Relaxed structures from a DFT study of Sn at the coincidence interface of Mo(110) with bcc Ta(110)

They can include metastable forms and reference structures, such as a clean host or a free molecule. Learned potentials proposed many of the starting structures, and made any amorphous part.

A periodic cell (Mo54SnTa32), relaxed in r2SCAN with the first 17 atoms held:
87
Lattice="8.1857 0 0 -2.7286 7.7175 0 -0.6268 1.2572 22.9193" pbc="T T T"
Ta 3.364 1.287 19.558
Ta 6.138 2.074 19.581
Ta 0.764 3.126 19.567
Ta 3.575 4.18 19.581
Ta -1.836 4.964 19.558
Ta 0.819 6.128 19.581
Ta 3.491 6.987 19.611
Ta -2.021 7.843 19.581
Mo 5.173 5.881 21.932
Mo 1.683 8.348 21.932
Mo 3.439 3.192 22.01
Mo 6.141 3.328 22.01
Mo -0.281 5.822 22.01
Mo 2.494 5.797 21.977
Mo -1.053 8.415 22.01
Mo 4.36 8.436 21.977
Mo 0.693 3.268 22.154
Mo 0.437 0.747 1.309
Mo 3.204 0.722 1.292
Mo 5.911 0.749 1.305
Mo 2.257 3.318 1.304
Mo 4.974 3.329 1.31
Mo -0.512 3.351 1.294
Mo -1.388 5.903 1.31
Mo 1.359 5.881 1.307
Mo 4.08 5.893 1.279
Mo 1.361 2.054 3.504
Mo 4.091 2.055 3.509
Mo 6.818 2.052 3.515
Mo 0.455 4.628 3.512
Mo 3.181 4.626 3.518
Mo 5.904 4.63 3.514
Mo -0.457 7.197 3.509
Mo 2.276 7.194 3.508
Mo 5 7.2 3.522
Mo 0.469 0.79 5.742
Mo 3.2 0.792 5.735
Mo 5.925 0.793 5.742
Mo -0.437 3.363 5.739
Mo 2.291 3.365 5.742
Mo 5.017 3.364 5.74
Mo -1.348 5.936 5.742
Mo 1.38 5.937 5.741
Mo 4.104 5.94 5.738
Mo 4.114 2.086 7.948
Mo 5.941 4.672 7.939
Mo -0.418 7.253 7.94
Mo 1.39 2.097 7.978
Mo 6.852 2.087 7.957
Mo 0.493 4.666 7.957
Mo 3.202 4.668 7.959
Mo 2.304 7.237 7.978
Mo 5.025 7.251 7.959
Mo 5.017 3.362 10.094
Mo -1.286 6.022 10.08
Mo 0.51 0.832 10.188
Mo 3.232 0.839 10.198
Mo 5.952 0.846 10.19
Mo -0.386 3.399 10.184
Mo 2.33 3.405 10.189
Mo 1.404 5.987 10.189
Mo 4.123 5.997 10.184
Sn 5.948 4.687 12.241
Ta 7.03 2.151 12.537
Ta 0.504 4.651 12.484
Ta 3.197 4.853 12.539
Ta 5.011 7.263 12.476
Ta 1.554 2.094 12.562
Ta 4.258 2.284 12.555
Ta -0.447 7.208 12.565
Ta 2.249 7.391 12.559
Ta 3.377 1.058 14.971
Ta 0.586 3.113 15.042
Ta 6.223 5.023 14.95
Ta 0.824 5.969 14.984
Ta 3.553 6.798 15.03
Ta -2.04 7.961 14.987
Ta 6.051 1.966 15.082
Ta 3.403 3.887 15.088
Ta 7.54 1.136 17.296
Ta 2.063 2.123 17.305
Ta 4.835 3.079 17.31
Ta -0.63 4.056 17.283
Ta 2.113 5.024 17.301
Ta 4.877 5.957 17.283
Ta -0.627 6.94 17.29
Ta 2.089 7.895 17.291

A periodic cell (Mo54SnTa32), relaxed in r2SCAN with the first 17 atoms held:
87
Lattice="8.1857 0 0 -2.7286 7.7175 0 -0.6268 1.2572 22.9193" pbc="T T T"
Ta 3.364 1.287 19.558
Ta 6.138 2.074 19.581
Ta 0.764 3.126 19.567
Ta 3.575 4.18 19.581
Ta -1.836 4.964 19.558
Ta 0.819 6.128 19.581
Ta 3.491 6.987 19.611
Ta -2.021 7.843 19.581
Mo 5.173 5.881 21.932
Mo 1.683 8.348 21.932
Mo 3.439 3.192 22.01
Mo 6.141 3.328 22.01
Mo -0.281 5.822 22.01
Mo 2.494 5.797 21.977
Mo -1.053 8.415 22.01
Mo 4.36 8.436 21.977
Mo 0.693 3.268 22.154
Mo 0.417 0.717 1.307
Mo 3.183 0.691 1.297
Mo 5.89 0.715 1.3
Mo -0.532 3.32 1.299
Mo 2.234 3.29 1.3
Mo 4.953 3.297 1.313
Mo -1.412 5.873 1.309
Mo 1.335 5.851 1.308
Mo 4.056 5.863 1.286
Mo 1.329 2.002 3.514
Mo 4.054 2.006 3.508
Mo 6.782 2.003 3.518
Mo 0.419 4.577 3.516
Mo 3.147 4.577 3.523
Mo 5.868 4.58 3.518
Mo -0.495 7.146 3.512
Mo 2.237 7.147 3.519
Mo 4.962 7.15 3.524
Mo 0.412 0.723 5.74
Mo 3.149 0.721 5.743
Mo -0.492 3.285 5.738
Mo 4.961 3.286 5.742
Mo -1.402 5.863 5.741
Mo 1.333 5.862 5.739
Mo 4.048 5.864 5.737
Mo 5.876 0.713 5.758
Mo 2.23 3.294 5.76
Mo 5.848 4.544 7.92
Mo -0.473 7.175 7.915
Mo 1.333 2.007 7.96
Mo 4.052 2.001 7.972
Mo 6.776 1.998 7.965
Mo 0.404 4.585 7.993
Mo 3.14 4.567 7.968
Mo 4.975 7.141 7.994
Mo 2.236 7.155 7.961
Mo 3.144 0.715 10.195
Mo 5.872 0.726 10.194
Mo 0.411 0.761 10.177
Mo -0.457 3.227 10.175
Mo 2.243 3.291 10.194
Mo 4.973 3.304 10.213
Sn -1.408 5.854 10.247
Mo 1.367 5.873 10.179
Mo 3.982 5.876 10.175
Ta 6.904 1.933 12.511
Ta 4.121 2.097 12.494
Mo 5.772 4.438 12.506
Ta 0.283 4.581 12.481
Ta 3.035 4.665 12.514
Ta 5.017 7.027 12.469
Ta 1.427 2.026 12.559
Ta -0.458 7.192 12.645
Ta 2.226 7.254 12.556
Ta 3.412 1.105 15.012
Ta 0.7 3.177 15.028
Ta -1.854 5.187 14.955
Ta 0.907 5.994 14.973
Ta 3.574 6.931 15.014
Ta -2.042 8.054 14.972
Ta 6.063 2.18 15.055
Ta 3.581 3.967 15.058
Ta 7.554 1.19 17.293
Ta 2.088 2.164 17.304
Ta 4.858 3.116 17.278
Ta -0.58 4.093 17.273
Ta 2.158 5.057 17.299
Ta 4.891 6.021 17.273
Ta -0.593 6.984 17.283
Ta 2.121 7.926 17.29

A periodic cell (Mo54SnTa32), relaxed in r2SCAN with the first 17 atoms held:
87
Lattice="8.1857 0 0 -2.7286 7.7175 0 -0.6268 1.2572 22.9193" pbc="T T T"
Ta 3.364 1.287 19.558
Ta 6.138 2.074 19.581
Ta 0.764 3.126 19.567
Ta 3.575 4.18 19.581
Ta -1.836 4.964 19.558
Ta 0.819 6.128 19.581
Ta 3.491 6.987 19.611
Ta -2.021 7.843 19.581
Mo 5.173 5.881 21.932
Mo 1.683 8.348 21.932
Mo 3.439 3.192 22.01
Mo 6.141 3.328 22.01
Mo -0.281 5.822 22.01
Mo 2.494 5.797 21.977
Mo -1.053 8.415 22.01
Mo 4.36 8.436 21.977
Mo 0.693 3.268 22.154
Mo 0.42 0.715 1.3
Mo 3.184 0.688 1.294
Mo 5.889 0.715 1.306
Mo -0.533 3.318 1.299
Mo 2.237 3.288 1.306
Mo 4.952 3.297 1.307
Mo 1.336 5.85 1.308
Mo -1.412 5.872 1.309
Mo 4.058 5.862 1.285
Mo 1.327 2.002 3.514
Mo 4.058 2.001 3.515
Mo 6.785 1.998 3.509
Mo 0.42 4.577 3.514
Mo 3.148 4.573 3.522
Mo 5.871 4.576 3.519
Mo -0.495 7.146 3.512
Mo 2.24 7.142 3.517
Mo 4.963 7.147 3.523
Mo 3.144 0.717 5.742
Mo 5.876 0.717 5.741
Mo -0.497 3.283 5.74
Mo 2.239 3.28 5.737
Mo -1.407 5.86 5.739
Mo 1.329 5.858 5.737
Mo 4.062 5.858 5.735
Mo 0.42 0.709 5.76
Mo 4.963 3.288 5.755
Mo 0.393 4.542 7.915
Mo 2.26 7.171 7.918
Mo 1.319 1.995 7.959
Mo 4.055 1.998 7.956
Mo 6.783 1.998 7.98
Mo 3.138 4.575 7.99
Mo 5.871 4.567 7.963
Mo -0.476 7.134 7.988
Mo 4.971 7.15 7.961
Mo 0.422 0.7 10.189
Mo 5.871 0.699 10.193
Mo 3.119 0.772 10.178
Mo 2.245 3.229 10.176
Mo -0.481 3.289 10.188
Mo 4.975 3.288 10.203
Mo -1.472 5.851 10.179
Mo 4.099 5.86 10.169
Sn 1.306 5.865 10.252
Ta 6.905 1.915 12.494
Ta 4.11 2.128 12.492
Mo 5.755 4.459 12.472
Ta 3.016 4.678 12.454
Ta 5.006 7.017 12.523
Ta 1.409 1.973 12.566
Ta 0.213 4.508 12.58
Ta -0.495 7.124 12.558
Ta 2.223 7.305 12.608
Ta -1.853 5.202 14.945
Ta 3.409 1.089 14.984
Ta 6.066 2.212 15.038
Ta 3.584 3.985 15.019
Ta 0.915 5.977 14.999
Ta 3.563 6.95 15.045
Ta -2.042 8.053 14.98
Ta 0.73 3.155 15.067
Ta 7.55 1.2 17.293
Ta 2.096 2.156 17.301
Ta 4.857 3.122 17.269
Ta -0.578 4.097 17.281
Ta 2.168 5.055 17.301
Ta 4.891 6.027 17.276
Ta -0.591 6.981 17.286
Ta 2.109 7.933 17.291

A periodic cell (Mo54SnTa32), relaxed in r2SCAN with the first 17 atoms held:
87
Lattice="8.1857 0 0 -2.7286 7.7175 0 -0.6268 1.2572 22.9193" pbc="T T T"
Ta 3.364 1.287 19.558
Ta 6.138 2.074 19.581
Ta 0.764 3.126 19.567
Ta 3.575 4.18 19.581
Ta -1.836 4.964 19.558
Ta 0.819 6.128 19.581
Ta 3.491 6.987 19.611
Ta -2.021 7.843 19.581
Mo 5.173 5.881 21.932
Mo 1.683 8.348 21.932
Mo 3.439 3.192 22.01
Mo 6.141 3.328 22.01
Mo -0.281 5.822 22.01
Mo 2.494 5.797 21.977
Mo -1.053 8.415 22.01
Mo 4.36 8.436 21.977
Mo 0.693 3.268 22.154
Mo 0.415 0.717 1.307
Mo 3.182 0.689 1.295
Mo 5.887 0.714 1.306
Mo -0.535 3.319 1.299
Mo 2.236 3.289 1.306
Mo 4.955 3.295 1.307
Mo -1.413 5.872 1.309
Mo 1.33 5.851 1.301
Mo 4.055 5.861 1.284
Mo 1.325 2 3.513
Mo 4.051 2.005 3.514
Mo 6.779 2.002 3.517
Mo 0.418 4.576 3.516
Mo 3.143 4.575 3.514
Mo 5.864 4.58 3.519
Mo -0.494 7.144 3.512
Mo 2.239 7.144 3.518
Mo 4.962 7.148 3.522
Mo 0.412 0.716 5.738
Mo 3.148 0.712 5.743
Mo 5.863 0.715 5.737
Mo -0.501 3.295 5.736
Mo 2.235 3.293 5.741
Mo -1.401 5.856 5.74
Mo 4.05 5.857 5.74
Mo 4.962 3.285 5.755
Mo 1.32 5.863 5.759
Mo 1.341 2.03 7.918
Mo 4.941 7.115 7.918
Mo 4.051 2 7.957
Mo 6.785 1.993 7.989
Mo 0.415 4.579 7.959
Mo 3.139 4.57 7.981
Mo 5.865 4.572 7.961
Mo 2.231 7.136 7.96
Mo -0.508 7.158 7.988
Sn 0.431 0.701 10.25
Mo 3.21 0.71 10.18
Mo 5.817 0.705 10.175
Mo -0.509 3.333 10.169
Mo 2.22 3.279 10.195
Mo 4.959 3.299 10.203
Mo -1.385 5.792 10.179
Mo 1.31 5.859 10.192
Mo 4.049 5.871 10.188
Ta 6.922 1.914 12.446
Ta 4.154 2.092 12.492
Mo 5.8 4.424 12.47
Ta 0.278 4.561 12.537
Ta 3.021 4.658 12.498
Ta 1.477 2.035 12.614
Ta 4.976 6.935 12.569
Ta -0.505 7.131 12.561
Ta 2.184 7.215 12.562
Ta -1.844 5.194 14.944
Ta 3.407 1.091 14.985
Ta 6.089 2.192 15.014
Ta 3.611 3.977 15.043
Ta 0.907 5.988 14.982
Ta -2.062 8.053 14.998
Ta 0.731 3.17 15.061
Ta 3.539 6.954 15.054
Ta 7.551 1.2 17.295
Ta 2.099 2.156 17.302
Ta 4.866 3.117 17.268
Ta -0.574 4.095 17.276
Ta 2.17 5.053 17.301
Ta 4.896 6.022 17.282
Ta -0.596 6.982 17.284
Ta 2.11 7.932 17.289

A periodic cell (Mo54SnTa32), relaxed in r2SCAN with the first 17 atoms held:
87
Lattice="8.1857 0 0 -2.7286 7.7175 0 -0.6268 1.2572 22.9193" pbc="T T T"
Ta 3.364 1.287 19.558
Ta 6.138 2.074 19.581
Ta 0.764 3.126 19.567
Ta 3.575 4.18 19.581
Ta -1.836 4.964 19.558
Ta 0.819 6.128 19.581
Ta 3.491 6.987 19.611
Ta -2.021 7.843 19.581
Mo 5.173 5.881 21.932
Mo 1.683 8.348 21.932
Mo 3.439 3.192 22.01
Mo 6.141 3.328 22.01
Mo -0.281 5.822 22.01
Mo 2.494 5.797 21.977
Mo -1.053 8.415 22.01
Mo 4.36 8.436 21.977
Mo 0.693 3.268 22.154
Mo 0.414 0.717 1.307
Mo 3.181 0.688 1.295
Mo 5.887 0.714 1.306
Mo -0.533 3.317 1.29
Mo 2.233 3.287 1.306
Mo 4.952 3.296 1.314
Mo 1.333 5.849 1.308
Mo -1.414 5.871 1.309
Mo 4.053 5.862 1.279
Mo 1.323 2.001 3.514
Mo 4.052 2 3.513
Mo 6.778 1.998 3.518
Mo 0.414 4.576 3.516
Mo 3.143 4.571 3.523
Mo 5.865 4.575 3.511
Mo -0.497 7.143 3.509
Mo 2.239 7.14 3.518
Mo 4.964 7.144 3.522
Mo 0.405 0.712 5.739
Mo 3.142 0.71 5.742
Mo 5.874 0.708 5.736
Mo 2.228 3.29 5.737
Mo 4.962 3.287 5.741
Mo -1.408 5.853 5.741
Mo 1.326 5.851 5.737
Mo -0.496 3.282 5.758
Mo 4.048 5.859 5.758
Mo 4.067 2.02 7.913
Mo -0.514 7.117 7.911
Mo 1.331 1.985 7.994
Mo 6.78 2.001 7.964
Mo 0.403 4.566 7.959
Mo 3.143 4.57 7.964
Mo 5.868 4.569 7.977
Mo 2.22 7.146 7.994
Mo 4.959 7.132 7.96
Mo 0.359 0.688 10.175
Mo 5.933 0.694 10.183
Mo -0.505 3.272 10.185
Mo 2.193 3.337 10.185
Mo 4.952 3.273 10.208
Mo 1.318 5.797 10.176
Mo 4.041 5.843 10.185
Mo -1.409 5.853 10.184
Sn 3.14 0.709 10.256
Ta 6.913 1.923 12.514
Ta 1.416 1.959 12.511
Ta 0.264 4.514 12.526
Mo 5.789 4.458 12.452
Ta 3.028 4.671 12.519
Ta 4.966 6.984 12.513
Ta 2.169 7.22 12.507
Ta 4.146 2.131 12.563
Ta -0.552 7.056 12.646
Ta 3.411 1.1 15.011
Ta 0.742 3.157 15.03
Ta -1.858 5.176 14.956
Ta 0.899 5.986 14.973
Ta 3.54 6.964 15.017
Ta -2.047 8.043 14.972
Ta 6.089 2.2 15.062
Ta 3.594 3.998 15.067
Ta 7.559 1.198 17.294
Ta 2.098 2.162 17.302
Ta 4.863 3.122 17.279
Ta -0.57 4.092 17.275
Ta 2.165 5.064 17.3
Ta 4.888 6.031 17.274
Ta -0.594 6.981 17.282
Ta 2.116 7.934 17.289

A periodic cell (Mo54SnTa32), relaxed in r2SCAN with the first 17 atoms held:
87
Lattice="8.1857 0 0 -2.7286 7.7175 0 -0.6268 1.2572 22.9193" pbc="T T T"
Ta 3.364 1.287 19.558
Ta 6.138 2.074 19.581
Ta 0.764 3.126 19.567
Ta 3.575 4.18 19.581
Ta -1.836 4.964 19.558
Ta 0.819 6.128 19.581
Ta 3.491 6.987 19.611
Ta -2.021 7.843 19.581
Mo 5.173 5.881 21.932
Mo 1.683 8.348 21.932
Mo 3.439 3.192 22.01
Mo 6.141 3.328 22.01
Mo -0.281 5.822 22.01
Mo 2.494 5.797 21.977
Mo -1.053 8.415 22.01
Mo 4.36 8.436 21.977
Mo 0.693 3.268 22.154
Mo 0.423 0.721 1.31
Mo 3.187 0.696 1.294
Mo 5.895 0.72 1.307
Mo -0.53 3.327 1.301
Mo 2.238 3.296 1.305
Mo 4.956 3.301 1.315
Mo -1.408 5.876 1.301
Mo 1.337 5.858 1.311
Mo 4.062 5.867 1.286
Mo 1.329 2.015 3.509
Mo 4.065 2.017 3.504
Mo 6.797 2.009 3.512
Mo 0.429 4.586 3.527
Mo 3.149 4.591 3.519
Mo 5.878 4.596 3.517
Mo -0.487 7.153 3.511
Mo 2.251 7.152 3.511
Mo 4.969 7.162 3.535
Mo 0.423 0.723 5.743
Mo 3.133 0.697 5.694
Mo -0.481 3.313 5.743
Mo 5 3.337 5.691
Mo 1.332 5.871 5.742
Mo 4.071 5.883 5.742
Mo 5.878 0.736 5.768
Mo 2.253 3.3 5.769
Mo -1.392 5.876 5.756
Mo 1.278 2.021 7.979
Sn 4.069 2.024 7.987
Mo 6.861 2.02 7.984
Mo 0.421 4.602 7.99
Mo 5.888 4.597 7.993
Mo 3.133 4.654 7.986
Mo 2.268 7.11 7.979
Mo -0.474 7.174 7.972
Mo 4.988 7.162 7.99
Mo 0.444 0.712 10.21
Mo 5.874 0.744 10.194
Mo -0.462 3.306 10.21
Mo 2.257 3.299 10.195
Mo -1.392 5.875 10.201
Mo 1.312 5.886 10.213
Mo 4.056 5.895 10.21
Mo 3.134 0.702 10.252
Mo 5.005 3.348 10.268
Ta 6.911 1.973 12.497
Ta 4.134 2.118 12.508
Mo 5.817 4.504 12.469
Ta 0.317 4.575 12.507
Ta 3.07 4.689 12.503
Ta 5.002 7.06 12.493
Ta 1.433 2.01 12.563
Ta -0.494 7.141 12.608
Ta 2.209 7.255 12.56
Ta 3.399 1.081 14.995
Ta 0.696 3.16 15.041
Ta -1.852 5.184 14.958
Ta 0.915 5.976 14.985
Ta 3.564 6.919 15.025
Ta -2.059 8.051 14.985
Ta 6.063 2.164 15.051
Ta 3.574 3.959 15.056
Ta 7.548 1.19 17.294
Ta 2.089 2.155 17.302
Ta 4.857 3.11 17.281
Ta -0.582 4.088 17.274
Ta 2.163 5.05 17.301
Ta 4.888 6.014 17.275
Ta -0.599 6.977 17.283
Ta 2.111 7.923 17.29

A periodic cell (Mo54SnTa32), relaxed in r2SCAN with the first 17 atoms held:
87
Lattice="8.1857 0 0 -2.7286 7.7175 0 -0.6268 1.2572 22.9193" pbc="T T T"
Ta 3.364 1.287 19.558
Ta 6.138 2.074 19.581
Ta 0.764 3.126 19.567
Ta 3.575 4.18 19.581
Ta -1.836 4.964 19.558
Ta 0.819 6.128 19.581
Ta 3.491 6.987 19.611
Ta -2.021 7.843 19.581
Mo 5.173 5.881 21.932
Mo 1.683 8.348 21.932
Mo 3.439 3.192 22.01
Mo 6.141 3.328 22.01
Mo -0.281 5.822 22.01
Mo 2.494 5.797 21.977
Mo -1.053 8.415 22.01
Mo 4.36 8.436 21.977
Mo 0.693 3.268 22.154
Mo 0.418 0.719 1.307
Mo 3.186 0.689 1.295
Mo 5.891 0.717 1.307
Mo -0.533 3.322 1.299
Mo 2.236 3.287 1.305
Mo 4.953 3.299 1.316
Mo -1.412 5.875 1.311
Mo 1.338 5.85 1.309
Mo 4.058 5.864 1.277
Mo 1.331 2.004 3.505
Mo 4.063 2.006 3.51
Mo 6.782 2.003 3.512
Mo 0.417 4.584 3.51
Mo 3.151 4.583 3.519
Mo 5.872 4.577 3.53
Mo -0.489 7.143 3.506
Mo 2.24 7.149 3.53
Mo 4.964 7.146 3.521
Mo 0.393 0.681 5.692
Mo 5.872 0.709 5.743
Mo 2.263 3.327 5.69
Mo 4.97 3.296 5.742
Mo -1.404 5.858 5.745
Mo 1.337 5.869 5.742
Mo 3.145 0.72 5.771
Mo -0.487 3.289 5.766
Mo 4.058 5.863 5.755
Sn 1.328 2.007 7.978
Mo 4.119 1.997 7.977
Mo 6.722 2.004 7.983
Mo 0.397 4.639 7.98
Mo 3.148 4.571 7.993
Mo 5.87 4.585 7.995
Mo -0.465 7.095 7.969
Mo 2.248 7.142 7.989
Mo 4.973 7.15 7.987
Mo 0.42 0.662 10.248
Mo 3.132 0.727 10.189
Mo 5.878 0.705 10.214
Mo -0.457 3.265 10.186
Mo 4.976 3.298 10.227
Mo -1.405 5.852 10.21
Mo 1.308 5.876 10.214
Mo 4.043 5.867 10.208
Mo 2.255 3.319 10.256
Mo 5.813 4.462 12.438
Ta 6.908 1.93 12.498
Ta 4.128 2.092 12.491
Ta 0.29 4.554 12.521
Ta 3.052 4.665 12.527
Ta 4.993 7.011 12.527
Ta 2.197 7.231 12.538
Ta 1.427 1.992 12.567
Ta -0.499 7.128 12.597
Ta -1.852 5.187 14.945
Ta 3.406 1.091 14.99
Ta 6.07 2.182 15.046
Ta 0.712 3.166 15.044
Ta 0.907 5.984 14.983
Ta 3.55 6.939 15.035
Ta -2.054 8.049 14.984
Ta 3.587 3.97 15.064
Ta 7.55 1.195 17.294
Ta 2.093 2.159 17.3
Ta 4.862 3.115 17.275
Ta -0.578 4.093 17.273
Ta 2.163 5.056 17.302
Ta 4.892 6.02 17.275
Ta -0.596 6.98 17.282
Ta 2.114 7.93 17.287

A slab (Mo54SnTa32), relaxed in r2SCAN with the first 17 atoms held:
87
Lattice="8.1857 0 0 -2.7286 7.7175 0 0 0 35.09" pbc="T T F"
Ta 0.708 0.125 13.314
Ta 3.364 1.287 13.292
Ta 6.138 2.074 13.314
Ta 0.764 3.126 13.301
Ta 3.575 4.18 13.314
Ta 6.35 4.964 13.292
Ta 0.819 6.128 13.314
Ta 3.491 6.987 13.344
Mo 4.412 0.63 15.666
Mo 1.676 0.697 15.743
Mo 7.089 0.718 15.71
Mo 3.439 3.192 15.743
Mo 6.141 3.328 15.743
Mo -0.281 5.822 15.743
Mo 2.494 5.797 15.71
Mo 5.173 5.881 15.666
Mo 0.693 3.268 15.888
Ta 4.87 0.215 6.508
Ta 7.596 1.195 6.508
Ta 2.14 2.145 6.511
Ta 4.862 3.117 6.508
Ta -0.602 4.087 6.508
Ta 2.13 5.036 6.51
Ta 4.853 6.016 6.505
Ta -0.597 6.976 6.507
Ta 0.762 0.216 8.708
Ta 3.49 1.192 8.712
Ta 6.222 2.143 8.707
Ta 0.769 3.117 8.717
Ta 3.501 4.09 8.711
Ta 6.233 5.041 8.707
Ta 0.776 6.018 8.709
Ta 3.498 6.975 8.706
Ta 4.85 0.234 11.01
Ta 7.581 1.181 11.013
Ta 2.122 2.16 11.03
Ta 4.867 3.118 11.015
Ta -0.585 4.075 11.018
Ta 2.135 5.059 11.021
Ta 4.873 6.005 11.006
Ta -0.598 6.973 11.014
Mo 2.556 1.946 17.948
Mo 3.428 7.118 17.942
Mo -0.211 1.974 17.965
Mo 5.261 1.971 17.96
Mo 1.608 4.546 17.962
Mo -1.163 4.575 17.954
Mo 4.324 4.552 17.967
Mo -2.039 7.131 17.962
Mo 0.707 7.106 17.965
Mo 1.605 0.683 20.172
Mo 4.338 0.685 20.176
Mo 7.065 0.687 20.184
Mo 0.7 3.257 20.172
Mo 3.428 3.263 20.172
Mo 6.153 3.258 20.176
Mo -0.212 5.833 20.174
Mo 2.518 5.832 20.183
Mo 5.24 5.834 20.179
Mo -0.22 1.97 22.408
Mo 2.516 1.971 22.415
Mo 5.247 1.972 22.407
Mo -1.123 4.545 22.411
Mo 4.337 4.546 22.41
Mo 1.604 4.55 22.408
Mo -2.033 7.113 22.41
Mo 0.699 7.114 22.406
Mo 3.425 7.117 22.411
Mo 1.611 0.691 24.634
Mo 7.067 0.692 24.649
Mo 3.42 3.25 24.634
Mo 6.149 3.253 24.648
Mo -0.212 5.836 24.649
Mo 2.51 5.822 24.649
Mo 4.345 0.676 24.655
Mo 0.685 3.265 24.655
Mo 5.242 5.831 24.652
Mo 2.518 1.969 26.748
Mo -0.227 1.983 26.773
Mo 5.255 1.959 26.777
Mo 4.293 4.482 26.784
Mo -1.142 4.557 26.833
Mo 1.591 4.553 26.777
Mo 0.708 7.105 26.78
Mo 3.439 7.104 26.834
Mo -1.994 7.177 26.785
Sn 5.24 5.831 28.968

A slab (Mo54SnTa32), relaxed in r2SCAN with the first 17 atoms held:
87
Lattice="8.1857 0 0 -2.7286 7.7175 0 0 0 35.09" pbc="T T F"
Ta 0.708 0.125 13.314
Ta 3.364 1.287 13.292
Ta 6.138 2.074 13.314
Ta 0.764 3.126 13.301
Ta 3.575 4.18 13.314
Ta 6.35 4.964 13.292
Ta 0.819 6.128 13.314
Ta 3.491 6.987 13.344
Mo 4.412 0.63 15.666
Mo 1.676 0.697 15.743
Mo 7.089 0.718 15.71
Mo 3.439 3.192 15.743
Mo 6.141 3.328 15.743
Mo -0.281 5.822 15.743
Mo 2.494 5.797 15.71
Mo 5.173 5.881 15.666
Mo 0.693 3.268 15.888
Ta 4.87 0.215 6.508
Ta 7.596 1.196 6.509
Ta 2.141 2.146 6.512
Ta 4.862 3.117 6.508
Ta -0.603 4.088 6.508
Ta 2.13 5.037 6.511
Ta 4.853 6.017 6.506
Ta -0.597 6.976 6.507
Ta 0.762 0.216 8.709
Ta 3.49 1.193 8.712
Ta 6.221 2.143 8.708
Ta 0.769 3.117 8.717
Ta 3.501 4.09 8.711
Ta 6.233 5.041 8.708
Ta 0.776 6.018 8.71
Ta 3.498 6.975 8.706
Ta 4.849 0.233 11.01
Ta 7.58 1.181 11.013
Ta 2.122 2.16 11.03
Ta 4.867 3.118 11.015
Ta -0.585 4.075 11.019
Ta 2.135 5.059 11.021
Ta 4.872 6.005 11.005
Ta -0.599 6.972 11.015
Mo 3.43 7.122 17.945
Mo -0.209 1.978 17.964
Mo 2.558 1.951 17.953
Mo 5.264 1.975 17.955
Mo -1.163 4.579 17.953
Mo 1.607 4.552 17.959
Mo 4.324 4.556 17.974
Mo -2.038 7.133 17.965
Mo 0.71 7.111 17.971
Mo 1.602 0.694 20.182
Mo 4.339 0.692 20.18
Mo 7.062 0.691 20.179
Mo 0.707 3.268 20.171
Mo 3.429 3.27 20.162
Mo 6.157 3.264 20.181
Mo -0.206 5.842 20.173
Mo 2.52 5.836 20.189
Mo 5.244 5.843 20.18
Mo -0.214 1.98 22.431
Mo 2.527 1.974 22.408
Mo 5.245 1.984 22.412
Mo -1.122 4.559 22.397
Mo 1.605 4.55 22.41
Mo 4.34 4.554 22.413
Mo -2.024 7.119 22.399
Mo 0.7 7.125 22.41
Mo 3.428 7.134 22.398
Mo 1.64 0.699 24.646
Mo 4.352 0.702 24.649
Mo 7.103 0.703 24.63
Mo 0.69 3.256 24.614
Mo 6.138 3.281 24.639
Mo 2.52 5.844 24.616
Mo 5.245 5.835 24.636
Mo 3.424 3.253 24.652
Mo -0.235 5.843 24.658
Mo -0.253 2.057 26.706
Mo 2.523 1.938 26.816
Mo 5.199 2.005 26.791
Mo -1.112 4.528 26.762
Mo 1.637 4.542 26.792
Mo 3.423 7.15 26.803
Mo 4.345 4.563 26.864
Mo 0.77 7.091 26.886
Sn -2.006 7.179 27.324
Mo 2.423 5.905 28.584
